Relaxed structures from a DFT study of these cases:
- a 2-atom Mg cluster on bare rutile TiO2(110)
- a single Mg adatom on bare rutile TiO2(110)
- a 3-atom Mg cluster on bare rutile TiO2(110)
- a 4-atom Mg cluster on bare rutile TiO2(110)
- a 5-atom Mg cluster on bare rutile TiO2(110)
- a 6-atom Mg cluster on bare rutile TiO2(110)

They can include metastable forms and reference structures, such as a clean host or a free molecule. Learned potentials proposed many of the starting structures, and made any amorphous part.

A slab (H12Mg2O78Ti36, net moment 1.5 μB), relaxed in r2SCAN+rVV10 with the first 54 atoms held:
128
Lattice="10.9719 0 0 3.3121 10.4601 0 0 0 28.6" pbc="T T F"
H 0.693 0.504 2
H 3.074 2.247 2
H 5.455 3.991 2
H 7.836 5.734 2
H 10.216 7.477 2
H 12.597 9.221 2
H 6.2 1.511 2.433
O 2.484 1.582 2.391
O 4.865 3.325 2.391
H 8.581 3.255 2.433
H 10.962 4.998 2.433
O 7.245 5.068 2.391
H 2.371 6.741 2.433
O 9.626 6.812 2.391
H 4.751 8.485 2.433
O 12.007 8.555 2.391
H 7.132 10.228 2.433
O 3.415 10.298 2.391
O 6.676 0.872 3.001
O 9.057 2.615 3.001
O 11.438 4.358 3.001
O 2.846 6.102 3.001
O 5.227 7.845 3.001
O 7.608 9.588 3.001
Ti 0 0 4.27
Ti 5.486 0 4.27
O 9.032 0.152 4.27
O 4.321 1.591 4.27
Ti 2.381 1.743 4.27
Ti 7.867 1.743 4.27
O 11.413 1.895 4.27
O 6.701 3.335 4.27
Ti 4.761 3.487 4.27
Ti 10.247 3.487 4.27
O 2.821 3.639 4.27
O 9.082 5.078 4.27
Ti 1.656 5.23 4.27
Ti 7.142 5.23 4.27
O 5.202 5.382 4.27
O 11.463 6.822 4.27
Ti 4.037 6.973 4.27
Ti 9.523 6.973 4.27
O 7.583 7.125 4.27
O 2.871 8.565 4.27
Ti 6.417 8.717 4.27
Ti 11.903 8.717 4.27
O 9.964 8.869 4.27
O 5.252 10.308 4.27
O 6.676 0.872 5.538
O 9.057 2.615 5.538
O 11.438 4.358 5.538
O 2.846 6.102 5.538
O 5.227 7.845 5.538
O 7.608 9.588 5.538
O 2.397 1.73 6.309
O 4.777 3.472 6.305
O 7.158 5.215 6.295
O 9.553 6.969 6.296
O 11.924 8.706 6.303
O 3.335 10.451 6.304
Ti 1.203 0.845 7.486
Ti 3.578 2.606 7.467
Ti 5.976 4.342 7.453
Ti 8.363 6.102 7.461
Ti 10.743 7.845 7.479
Ti 13.112 9.577 7.477
O 8.639 0.701 7.56
O 4.741 1.027 7.574
O 11.02 2.44 7.552
Ti 9.069 2.59 7.58
O 7.123 2.773 7.583
O 2.429 4.183 7.563
Ti 11.461 4.355 7.569
O 9.503 4.514 7.565
O 4.813 5.928 7.573
O 11.883 6.255 7.583
O 7.191 7.671 7.553
Ti 5.231 7.819 7.58
O 3.296 7.998 7.571
O 9.568 9.414 7.572
Ti 7.634 9.59 7.569
O 5.672 9.745 7.562
Ti 6.69 0.863 7.766
Ti 2.86 6.093 7.766
O 7.152 5.221 8.82
O 9.539 6.971 8.826
O 11.934 8.724 8.847
O 3.32 10.45 8.847
O 2.399 1.742 8.854
O 4.769 3.478 8.856
O 9.082 2.561 9.55
O 11.487 4.325 9.539
O 5.21 7.848 9.549
O 7.617 9.61 9.539
O 6.695 0.852 9.607
O 2.861 6.089 9.607
Ti 2.423 1.753 10.646
Ti 4.78 3.478 10.645
Ti 7.163 5.223 10.601
Ti 9.588 7 10.622
Ti 10.361 3.363 10.695
Ti 11.978 8.749 10.663
Ti 6.356 8.832 10.694
Ti 14.25 10.413 10.662
O 9.076 5.094 10.913
O 7.619 7.085 10.917
O 4.306 1.603 11.012
O 11.48 1.858 10.998
O 6.683 3.36 10.962
O 2.85 3.591 11.016
O 5.244 5.326 10.968
O 11.456 6.84 10.969
O 10.002 8.826 10.974
O 5.259 10.354 10.992
O 9.071 0.158 11.086
Ti 7.895 1.77 11.11
Ti 12.622 5.242 11.095
Ti 4.093 6.962 11.11
O 2.911 8.57 11.081
Ti 8.829 10.421 11.095
O 9.058 2.8 12.122
O 11.29 4.412 12.11
O 5.424 7.763 12.122
O 7.635 9.403 12.11
O 6.679 0.876 12.154
O 2.872 6.075 12.154
Mg 9.412 4.675 12.914
Mg 7.319 7.533 12.915

A slab (H12Mg2O78Ti36, net moment 0.5 μB), relaxed in PBEsol with the first 54 atoms held:
128
Lattice="10.9719 0 0 3.3121 10.4601 0 0 0 28.6" pbc="T T F"
H 0.693 0.504 2
H 3.074 2.247 2
H 5.455 3.991 2
H 7.836 5.734 2
H 10.216 7.477 2
H 12.597 9.221 2
H 6.2 1.511 2.433
O 2.484 1.582 2.391
O 4.865 3.325 2.391
H 8.581 3.255 2.433
H 10.962 4.998 2.433
O 7.245 5.068 2.391
H 2.371 6.741 2.433
O 9.626 6.812 2.391
H 4.751 8.485 2.433
O 12.007 8.555 2.391
H 7.132 10.228 2.433
O 3.415 10.298 2.391
O 6.676 0.872 3.001
O 9.057 2.615 3.001
O 11.438 4.358 3.001
O 2.846 6.102 3.001
O 5.227 7.845 3.001
O 7.608 9.588 3.001
Ti 0 0 4.27
Ti 5.486 0 4.27
O 9.032 0.152 4.27
O 4.321 1.591 4.27
Ti 2.381 1.743 4.27
Ti 7.867 1.743 4.27
O 11.413 1.895 4.27
O 6.701 3.335 4.27
Ti 4.761 3.487 4.27
Ti 10.247 3.487 4.27
O 2.821 3.639 4.27
O 9.082 5.078 4.27
Ti 1.656 5.23 4.27
Ti 7.142 5.23 4.27
O 5.202 5.382 4.27
O 11.463 6.822 4.27
Ti 4.037 6.973 4.27
Ti 9.523 6.973 4.27
O 7.583 7.125 4.27
O 2.871 8.565 4.27
Ti 6.417 8.717 4.27
Ti 11.903 8.717 4.27
O 9.964 8.869 4.27
O 5.252 10.308 4.27
O 6.676 0.872 5.538
O 9.057 2.615 5.538
O 11.438 4.358 5.538
O 2.846 6.102 5.538
O 5.227 7.845 5.538
O 7.608 9.588 5.538
O 2.398 1.731 6.32
O 4.774 3.47 6.316
O 7.159 5.215 6.305
O 9.549 6.966 6.305
O 11.931 8.711 6.315
O 3.332 10.449 6.319
Ti 1.217 0.853 7.481
Ti 3.589 2.606 7.479
Ti 5.972 4.341 7.458
Ti 8.354 6.087 7.467
Ti 10.737 7.836 7.459
Ti 13.118 9.578 7.477
O 8.641 0.701 7.57
O 4.739 1.027 7.578
O 11.021 2.441 7.555
Ti 9.067 2.589 7.561
O 7.124 2.772 7.583
O 2.427 4.183 7.566
Ti 11.465 4.352 7.556
O 9.503 4.515 7.57
O 4.812 5.93 7.571
O 11.882 6.255 7.581
O 7.191 7.671 7.558
Ti 5.233 7.819 7.561
O 3.295 8.001 7.581
O 9.568 9.414 7.569
Ti 7.636 9.586 7.556
O 5.672 9.746 7.567
Ti 6.69 0.862 7.761
Ti 2.86 6.092 7.761
O 7.149 5.22 8.832
O 9.546 6.975 8.832
O 2.397 1.74 8.87
O 4.769 3.478 8.867
O 11.923 8.716 8.865
O 3.325 10.454 8.868
O 11.492 4.331 9.549
O 7.623 9.613 9.548
O 6.69 0.855 9.608
O 9.078 2.565 9.555
O 2.862 6.085 9.608
O 5.212 7.845 9.554
Ti 7.142 5.208 10.613
Ti 9.56 6.979 10.612
Ti 2.43 1.759 10.657
Ti 10.355 3.366 10.682
Ti 4.773 3.475 10.654
Ti 11.925 8.712 10.654
Ti 6.357 8.825 10.681
Ti 14.27 10.429 10.657
O 9.077 5.1 10.92
O 7.624 7.084 10.923
O 9.087 0.13 11.038
O 4.302 1.594 11.032
O 11.463 1.841 11.011
O 6.683 3.353 10.981
O 2.84 3.59 11.039
O 5.236 5.33 10.988
O 11.464 6.856 10.979
O 2.889 8.595 11.032
O 10.019 8.829 10.987
O 5.237 10.344 11.004
Ti 7.892 1.77 11.097
Ti 12.623 5.231 11.094
Ti 4.091 6.96 11.097
Ti 8.819 10.427 11.094
O 6.695 0.863 12.147
O 9.06 2.789 12.116
O 11.287 4.418 12.109
O 2.863 6.095 12.147
O 5.414 7.768 12.116
O 7.639 9.399 12.109
Mg 9.407 4.656 12.917
Mg 7.299 7.535 12.918

A slab (H12Mg2O78Ti36, net moment 0.5 μB), relaxed in rev-vdW-DF2 with the first 54 atoms held:
128
Lattice="10.9719 0 0 3.3121 10.4601 0 0 0 28.6" pbc="T T F"
H 0.693 0.504 2
H 3.074 2.247 2
H 5.455 3.991 2
H 7.836 5.734 2
H 10.216 7.477 2
H 12.597 9.221 2
H 6.2 1.511 2.433
O 2.484 1.582 2.391
O 4.865 3.325 2.391
H 8.581 3.255 2.433
H 10.962 4.998 2.433
O 7.245 5.068 2.391
H 2.371 6.741 2.433
O 9.626 6.812 2.391
H 4.751 8.485 2.433
O 12.007 8.555 2.391
H 7.132 10.228 2.433
O 3.415 10.298 2.391
O 6.676 0.872 3.001
O 9.057 2.615 3.001
O 11.438 4.358 3.001
O 2.846 6.102 3.001
O 5.227 7.845 3.001
O 7.608 9.588 3.001
Ti 0 0 4.27
Ti 5.486 0 4.27
O 9.032 0.152 4.27
O 4.321 1.591 4.27
Ti 2.381 1.743 4.27
Ti 7.867 1.743 4.27
O 11.413 1.895 4.27
O 6.701 3.335 4.27
Ti 4.761 3.487 4.27
Ti 10.247 3.487 4.27
O 2.821 3.639 4.27
O 9.082 5.078 4.27
Ti 1.656 5.23 4.27
Ti 7.142 5.23 4.27
O 5.202 5.382 4.27
O 11.463 6.822 4.27
Ti 4.037 6.973 4.27
Ti 9.523 6.973 4.27
O 7.583 7.125 4.27
O 2.871 8.565 4.27
Ti 6.417 8.717 4.27
Ti 11.903 8.717 4.27
O 9.964 8.869 4.27
O 5.252 10.308 4.27
O 6.676 0.872 5.538
O 9.057 2.615 5.538
O 11.438 4.358 5.538
O 2.846 6.102 5.538
O 5.227 7.845 5.538
O 7.608 9.588 5.538
O 2.399 1.731 6.333
O 4.774 3.471 6.328
O 7.157 5.215 6.317
O 9.549 6.966 6.317
O 11.93 8.711 6.328
O 3.332 10.448 6.333
Ti 1.208 0.865 7.505
Ti 3.585 2.609 7.503
Ti 5.967 4.346 7.481
Ti 8.346 6.098 7.488
Ti 10.734 7.842 7.482
Ti 13.114 9.584 7.501
O 8.641 0.7 7.596
O 4.74 1.026 7.606
O 11.021 2.44 7.577
Ti 9.06 2.598 7.582
O 7.123 2.772 7.609
O 2.428 4.183 7.594
Ti 11.46 4.36 7.575
O 9.502 4.515 7.591
O 4.811 5.928 7.597
O 11.883 6.256 7.607
O 7.191 7.67 7.578
Ti 5.226 7.827 7.582
O 3.294 8.001 7.608
O 9.569 9.414 7.595
Ti 7.631 9.593 7.574
O 5.672 9.745 7.589
Ti 6.69 0.861 7.815
Ti 2.861 6.091 7.815
O 2.396 1.739 8.907
O 4.77 3.476 8.902
O 7.151 5.221 8.868
O 9.543 6.973 8.869
O 11.924 8.715 8.902
O 3.326 10.454 8.905
O 9.075 2.573 9.596
O 11.484 4.335 9.591
O 5.217 7.841 9.596
O 7.625 9.606 9.591
O 6.691 0.857 9.659
O 2.862 6.086 9.659
Ti 2.425 1.754 10.704
Ti 10.342 3.382 10.726
Ti 4.772 3.472 10.699
Ti 7.14 5.205 10.656
Ti 9.56 6.978 10.656
Ti 11.926 8.71 10.698
Ti 6.368 8.809 10.724
Ti 3.304 10.432 10.703
O 6.686 3.351 11.031
O 9.078 5.098 10.993
O 5.236 5.332 11.037
O 11.465 6.853 11.031
O 7.622 7.086 10.996
O 10.016 8.83 11.037
O 9.085 0.131 11.089
O 4.303 1.591 11.085
O 11.459 1.845 11.061
O 2.839 3.592 11.091
O 2.89 8.591 11.083
O 5.241 10.337 11.055
Ti 7.896 1.765 11.171
Ti 12.623 5.225 11.168
Ti 4.09 6.965 11.172
Ti 8.814 10.426 11.168
O 6.694 0.862 12.232
O 9.06 2.782 12.193
O 11.292 4.416 12.186
O 2.863 6.094 12.232
O 5.409 7.769 12.194
O 7.639 9.403 12.187
Mg 9.411 4.647 13.014
Mg 7.293 7.54 13.014

A slab (H12Mg3O78Ti36, net moment 2 μB), relaxed in r2SCAN+rVV10 with the first 54 atoms held:
129
Lattice="10.9719 0 0 3.3121 10.4601 0 0 0 28.6" pbc="T T F"
H 0.693 0.504 2
H 3.074 2.247 2
H 5.455 3.991 2
H 7.836 5.734 2
H 10.216 7.477 2
H 12.597 9.221 2
H 6.2 1.511 2.433
O 2.484 1.582 2.391
O 4.865 3.325 2.391
H 8.581 3.255 2.433
H 10.962 4.998 2.433
O 7.245 5.068 2.391
H 2.371 6.741 2.433
O 9.626 6.812 2.391
H 4.751 8.485 2.433
O 12.007 8.555 2.391
H 7.132 10.228 2.433
O 3.415 10.298 2.391
O 6.676 0.872 3.001
O 9.057 2.615 3.001
O 11.438 4.358 3.001
O 2.846 6.102 3.001
O 5.227 7.845 3.001
O 7.608 9.588 3.001
Ti 0 0 4.27
Ti 5.486 0 4.27
O 9.032 0.152 4.27
O 4.321 1.591 4.27
Ti 2.381 1.743 4.27
Ti 7.867 1.743 4.27
O 11.413 1.895 4.27
O 6.701 3.335 4.27
Ti 4.761 3.487 4.27
Ti 10.247 3.487 4.27
O 2.821 3.639 4.27
O 9.082 5.078 4.27
Ti 1.656 5.23 4.27
Ti 7.142 5.23 4.27
O 5.202 5.382 4.27
O 11.463 6.822 4.27
Ti 4.037 6.973 4.27
Ti 9.523 6.973 4.27
O 7.583 7.125 4.27
O 2.871 8.565 4.27
Ti 6.417 8.717 4.27
Ti 11.903 8.717 4.27
O 9.964 8.869 4.27
O 5.252 10.308 4.27
O 6.676 0.872 5.538
O 9.057 2.615 5.538
O 11.438 4.358 5.538
O 2.846 6.102 5.538
O 5.227 7.845 5.538
O 7.608 9.588 5.538
O 2.406 1.722 6.311
O 4.784 3.471 6.311
O 7.16 5.22 6.315
O 9.539 6.955 6.308
O 11.926 8.7 6.306
O 3.344 10.44 6.313
O 8.639 0.7 7.548
Ti 1.228 0.858 7.472
O 11.018 2.444 7.542
Ti 3.606 2.59 7.479
Ti 9.086 2.602 7.505
O 2.421 4.187 7.546
Ti 5.969 4.335 7.479
Ti 8.347 6.099 7.476
Ti 5.248 7.831 7.52
Ti 10.716 7.847 7.465
Ti 13.11 9.579 7.465
Ti 6.69 0.858 7.6
O 4.747 1.017 7.591
O 7.134 2.771 7.576
Ti 11.468 4.354 7.555
O 9.503 4.501 7.575
O 4.8 5.93 7.571
Ti 2.848 6.081 7.575
O 11.885 6.245 7.564
O 7.186 7.677 7.563
O 3.3 7.99 7.592
O 9.573 9.423 7.573
O 5.677 9.734 7.599
Ti 7.624 9.573 7.755
O 9.536 6.976 8.849
O 11.923 8.696 8.834
O 0.003 0.008 8.856
O 2.389 1.748 8.854
O 4.766 3.475 8.851
O 7.149 5.243 8.854
O 6.703 0.876 9.589
O 9.102 2.574 9.551
O 11.462 4.341 9.579
O 2.83 6.031 9.622
O 5.291 7.808 9.557
O 7.658 9.567 9.636
Ti 7.143 5.28 10.639
Ti 4.165 6.872 10.636
Ti 11.88 8.625 10.625
Ti 3.353 10.442 10.633
Ti 2.485 1.73 10.655
Ti 4.724 3.425 10.661
Ti 10.234 3.615 10.69
Ti 9.574 7 10.656
Ti 7.794 1.859 10.796
O 6.72 3.386 10.997
O 9.052 5.063 10.957
O 5.245 5.34 10.989
O 2.901 8.557 11.025
O 5.247 10.294 10.975
O 9.101 0.059 11.06
O 4.369 1.576 11.094
O 11.476 1.82 11.136
O 2.853 3.606 11.122
O 11.455 6.775 11.07
O 7.597 7.068 11.052
Ti 6.436 8.717 11.118
O 10.015 8.837 11.085
Ti 8.848 10.426 11.107
Ti 1.724 5.234 11.202
O 5.125 7.84 12.134
O 6.859 0.833 12.167
O 9.121 2.445 12.171
O 11.402 4.209 12.18
O 2.854 6.212 12.226
O 7.633 9.573 12.186
Mg 3.327 8.034 12.928
Mg 8.678 0.581 12.972
Mg 10.929 2.459 12.977

A slab (H12Mg3O78Ti36, net moment 2.5 μB), relaxed in r2SCAN+rVV10 with the first 54 atoms held:
129
Lattice="10.9719 0 0 3.3121 10.4601 0 0 0 28.6" pbc="T T F"
H 0.693 0.504 2
H 3.074 2.247 2
H 5.455 3.991 2
H 7.836 5.734 2
H 10.216 7.477 2
H 12.597 9.221 2
H 6.2 1.511 2.433
O 2.484 1.582 2.391
O 4.865 3.325 2.391
H 8.581 3.255 2.433
H 10.962 4.998 2.433
O 7.245 5.068 2.391
H 2.371 6.741 2.433
O 9.626 6.812 2.391
H 4.751 8.485 2.433
O 12.007 8.555 2.391
H 7.132 10.228 2.433
O 3.415 10.298 2.391
O 6.676 0.872 3.001
O 9.057 2.615 3.001
O 11.438 4.358 3.001
O 2.846 6.102 3.001
O 5.227 7.845 3.001
O 7.608 9.588 3.001
Ti 0 0 4.27
Ti 5.486 0 4.27
O 9.032 0.152 4.27
O 4.321 1.591 4.27
Ti 2.381 1.743 4.27
Ti 7.867 1.743 4.27
O 11.413 1.895 4.27
O 6.701 3.335 4.27
Ti 4.761 3.487 4.27
Ti 10.247 3.487 4.27
O 2.821 3.639 4.27
O 9.082 5.078 4.27
Ti 1.656 5.23 4.27
Ti 7.142 5.23 4.27
O 5.202 5.382 4.27
O 11.463 6.822 4.27
Ti 4.037 6.973 4.27
Ti 9.523 6.973 4.27
O 7.583 7.125 4.27
O 2.871 8.565 4.27
Ti 6.417 8.717 4.27
Ti 11.903 8.717 4.27
O 9.964 8.869 4.27
O 5.252 10.308 4.27
O 6.676 0.872 5.538
O 9.057 2.615 5.538
O 11.438 4.358 5.538
O 2.846 6.102 5.538
O 5.227 7.845 5.538
O 7.608 9.588 5.538
O 2.405 1.724 6.31
O 4.784 3.473 6.31
O 7.158 5.221 6.314
O 9.538 6.957 6.306
O 11.925 8.704 6.304
O 3.344 10.441 6.311
O 8.642 0.698 7.545
Ti 1.221 0.866 7.47
O 11.022 2.443 7.54
Ti 3.6 2.599 7.48
Ti 9.073 2.596 7.501
O 2.425 4.185 7.546
Ti 5.965 4.344 7.478
Ti 8.354 6.097 7.473
Ti 5.254 7.84 7.515
Ti 10.719 7.842 7.47
Ti 13.108 9.573 7.463
Ti 6.682 0.856 7.59
O 4.746 1.021 7.589
O 7.133 2.774 7.574
Ti 11.461 4.353 7.554
O 9.502 4.508 7.572
O 4.799 5.926 7.568
Ti 2.848 6.082 7.569
O 11.884 6.25 7.562
O 7.188 7.674 7.562
O 3.295 7.992 7.587
O 9.575 9.421 7.571
O 5.674 9.736 7.598
Ti 7.626 9.575 7.746
O 9.536 6.979 8.849
O 11.922 8.699 8.834
O 0.005 0.01 8.856
O 2.392 1.747 8.854
O 4.766 3.474 8.851
O 7.147 5.241 8.854
O 9.1 2.579 9.544
O 6.7 0.878 9.582
O 11.46 4.346 9.573
O 2.828 6.031 9.616
O 5.287 7.807 9.551
O 7.659 9.569 9.63
Ti 7.141 5.279 10.637
Ti 4.162 6.868 10.633
Ti 11.883 8.629 10.626
Ti 3.353 10.443 10.631
Ti 2.486 1.73 10.655
Ti 4.722 3.424 10.661
Ti 10.229 3.615 10.686
Ti 9.57 7.003 10.658
Ti 7.788 1.857 10.79
O 6.718 3.388 10.995
O 9.053 5.068 10.953
O 5.243 5.339 10.988
O 2.897 8.558 11.024
O 5.247 10.296 10.977
O 9.1 0.059 11.057
O 4.367 1.578 11.102
O 11.478 1.822 11.13
O 2.85 3.602 11.124
O 11.452 6.779 11.074
O 7.6 7.067 11.051
Ti 6.434 8.717 11.113
O 10.018 8.837 11.092
Ti 8.845 10.422 11.096
Ti 1.721 5.236 11.193
O 5.126 7.841 12.129
O 6.86 0.836 12.159
O 9.124 2.448 12.163
O 11.402 4.211 12.174
O 2.855 6.214 12.218
O 7.633 9.571 12.179
Mg 3.329 8.036 12.925
Mg 8.678 0.587 12.968
Mg 10.931 2.461 12.97

A slab (H12Mg3O78Ti36, net moment 2.5 μB), relaxed in r2SCAN+rVV10 with the first 54 atoms held:
129
Lattice="10.9719 0 0 3.3121 10.4601 0 0 0 28.6" pbc="T T F"
H 0.693 0.504 2
H 3.074 2.247 2
H 5.455 3.991 2
H 7.836 5.734 2
H 10.216 7.477 2
H 12.597 9.221 2
H 6.2 1.511 2.433
O 2.484 1.582 2.391
O 4.865 3.325 2.391
H 8.581 3.255 2.433
H 10.962 4.998 2.433
O 7.245 5.068 2.391
H 2.371 6.741 2.433
O 9.626 6.812 2.391
H 4.751 8.485 2.433
O 12.007 8.555 2.391
H 7.132 10.228 2.433
O 3.415 10.298 2.391
O 6.676 0.872 3.001
O 9.057 2.615 3.001
O 11.438 4.358 3.001
O 2.846 6.102 3.001
O 5.227 7.845 3.001
O 7.608 9.588 3.001
Ti 0 0 4.27
Ti 5.486 0 4.27
O 9.032 0.152 4.27
O 4.321 1.591 4.27
Ti 2.381 1.743 4.27
Ti 7.867 1.743 4.27
O 11.413 1.895 4.27
O 6.701 3.335 4.27
Ti 4.761 3.487 4.27
Ti 10.247 3.487 4.27
O 2.821 3.639 4.27
O 9.082 5.078 4.27
Ti 1.656 5.23 4.27
Ti 7.142 5.23 4.27
O 5.202 5.382 4.27
O 11.463 6.822 4.27
Ti 4.037 6.973 4.27
Ti 9.523 6.973 4.27
O 7.583 7.125 4.27
O 2.871 8.565 4.27
Ti 6.417 8.717 4.27
Ti 11.903 8.717 4.27
O 9.964 8.869 4.27
O 5.252 10.308 4.27
O 6.676 0.872 5.538
O 9.057 2.615 5.538
O 11.438 4.358 5.538
O 2.846 6.102 5.538
O 5.227 7.845 5.538
O 7.608 9.588 5.538
O 2.403 1.729 6.305
O 4.788 3.474 6.308
O 7.161 5.219 6.313
O 9.534 6.964 6.309
O 11.919 8.709 6.306
O 3.331 10.449 6.308
Ti 1.208 0.873 7.473
Ti 3.604 2.586 7.471
Ti 9.052 2.595 7.528
O 2.425 4.184 7.542
Ti 5.96 4.355 7.476
O 4.806 5.927 7.55
Ti 8.358 6.086 7.474
Ti 5.259 7.845 7.528
Ti 10.717 7.857 7.471
Ti 13.115 9.571 7.471
O 8.646 0.706 7.557
O 4.747 1.028 7.596
O 11.027 2.446 7.564
O 7.128 2.774 7.576
Ti 11.462 4.361 7.576
O 9.505 4.515 7.562
Ti 2.848 6.079 7.576
O 11.886 6.259 7.555
O 7.184 7.669 7.564
O 3.285 7.996 7.576
O 9.565 9.414 7.586
O 5.666 9.736 7.569
Ti 6.693 0.861 7.718
Ti 7.619 9.579 7.718
O 2.416 1.732 8.846
O 11.896 8.718 8.847
O 3.326 10.455 8.843
O 4.767 3.496 8.854
O 7.155 5.224 8.867
O 9.543 6.952 8.856
O 9.07 2.602 9.531
O 5.25 7.831 9.531
O 6.712 0.861 9.597
O 11.477 4.378 9.566
O 2.841 6.055 9.566
O 7.606 9.573 9.597
Ti 2.458 1.726 10.647
Ti 10.343 3.347 10.623
Ti 9.555 6.996 10.65
Ti 3.973 7.091 10.621
Ti 11.86 8.72 10.646
Ti 3.33 10.451 10.632
Ti 4.756 3.443 10.65
Ti 7.156 5.219 10.655
O 11.459 1.854 10.927
O 2.856 8.585 10.92
O 9.102 0.12 11.034
O 4.342 1.601 11.04
O 6.712 3.37 11.014
O 11.472 6.85 11.042
O 7.607 7.069 11.019
O 9.976 8.835 11.041
O 5.214 10.316 11.028
Ti 7.879 1.735 11.083
O 2.842 3.592 11.051
O 9.068 5.104 11.138
O 5.248 5.336 11.142
Ti 6.436 8.705 11.082
Ti 8.813 10.451 11.058
Ti 1.671 5.221 11.156
O 9.137 2.676 12.098
O 5.177 7.764 12.097
O 6.709 0.872 12.15
O 11.375 4.357 12.165
O 2.938 6.087 12.165
O 7.607 9.567 12.15
Mg 9.594 4.355 12.984
Mg 4.719 6.087 12.985
Mg 7.158 5.225 14.549

A slab (H12Mg3O78Ti36, net moment 0.6 μB), relaxed in r2SCAN+rVV10 with the first 54 atoms held:
129
Lattice="10.9719 0 0 3.3121 10.4601 0 0 0 28.6" pbc="T T F"
H 0.693 0.504 2
H 3.074 2.247 2
H 5.455 3.991 2
H 7.836 5.734 2
H 10.216 7.477 2
H 12.597 9.221 2
H 6.2 1.511 2.433
O 2.484 1.582 2.391
O 4.865 3.325 2.391
H 8.581 3.255 2.433
H 10.962 4.998 2.433
O 7.245 5.068 2.391
H 2.371 6.741 2.433
O 9.626 6.812 2.391
H 4.751 8.485 2.433
O 12.007 8.555 2.391
H 7.132 10.228 2.433
O 3.415 10.298 2.391
O 6.676 0.872 3.001
O 9.057 2.615 3.001
O 11.438 4.358 3.001
O 2.846 6.102 3.001
O 5.227 7.845 3.001
O 7.608 9.588 3.001
Ti 0 0 4.27
Ti 5.486 0 4.27
O 9.032 0.152 4.27
O 4.321 1.591 4.27
Ti 2.381 1.743 4.27
Ti 7.867 1.743 4.27
O 11.413 1.895 4.27
O 6.701 3.335 4.27
Ti 4.761 3.487 4.27
Ti 10.247 3.487 4.27
O 2.821 3.639 4.27
O 9.082 5.078 4.27
Ti 1.656 5.23 4.27
Ti 7.142 5.23 4.27
O 5.202 5.382 4.27
O 11.463 6.822 4.27
Ti 4.037 6.973 4.27
Ti 9.523 6.973 4.27
O 7.583 7.125 4.27
O 2.871 8.565 4.27
Ti 6.417 8.717 4.27
Ti 11.903 8.717 4.27
O 9.964 8.869 4.27
O 5.252 10.308 4.27
O 6.676 0.872 5.538
O 9.057 2.615 5.538
O 11.438 4.358 5.538
O 2.846 6.102 5.538
O 5.227 7.845 5.538
O 7.608 9.588 5.538
O 2.403 1.734 6.303
O 4.777 3.473 6.303
O 7.175 5.229 6.309
O 9.537 6.959 6.317
O 11.927 8.709 6.317
O 3.318 10.439 6.31
Ti 1.207 0.865 7.459
Ti 6.703 0.871 7.54
Ti 3.588 2.609 7.484
Ti 11.435 4.343 7.539
Ti 5.969 4.351 7.46
Ti 2.871 6.105 7.54
Ti 8.343 6.091 7.49
Ti 10.729 7.838 7.469
O 9.569 9.417 7.547
Ti 7.608 9.569 7.539
Ti 13.115 9.585 7.489
O 8.636 0.696 7.576
O 4.741 1.027 7.576
O 11.017 2.445 7.559
O 7.125 2.768 7.571
O 2.428 4.185 7.562
O 9.505 4.516 7.588
O 4.807 5.932 7.558
O 11.884 6.256 7.559
O 7.193 7.674 7.576
O 3.289 7.999 7.588
O 5.674 9.741 7.571
Ti 9.07 2.606 7.755
Ti 5.24 7.836 7.755
O 2.376 1.726 8.833
O 4.793 3.495 8.832
O 7.152 5.223 8.857
O 9.555 6.982 8.878
O 11.898 8.697 8.878
O 3.328 10.457 8.858
O 6.712 0.87 9.543
O 11.438 4.332 9.544
O 2.881 6.1 9.543
O 7.608 9.561 9.544
O 9.074 2.601 9.615
O 5.244 7.83 9.615
Ti 5.393 0.138 10.619
Ti 2.339 1.691 10.631
Ti 4.836 3.52 10.632
Ti 1.782 5.069 10.621
Ti 0.031 0.001 10.658
Ti 7.141 5.208 10.658
Ti 9.515 6.945 10.664
Ti 11.943 8.724 10.665
O 4.3 1.631 10.935
O 2.875 3.576 10.943
O 9.047 0.09 11.042
O 11.441 1.868 11.037
O 6.707 3.338 11.032
O 9.1 5.117 11.035
O 5.229 5.356 11.04
O 7.648 7.1 11.042
O 2.839 8.567 11.034
O 5.258 10.313 11.029
Ti 7.884 1.721 11.097
Ti 10.261 3.487 11.097
Ti 4.043 6.967 11.097
Ti 6.444 8.7 11.097
O 11.45 6.849 11.166
O 10.008 8.818 11.17
O 6.634 0.806 12.112
O 11.51 4.402 12.113
O 2.792 6.054 12.113
O 7.692 9.616 12.113
O 9.072 2.605 12.17
O 5.242 7.836 12.17
Mg 12.032 6.054 12.995
Mg 9.424 9.615 12.996
Mg 10.729 7.835 14.975
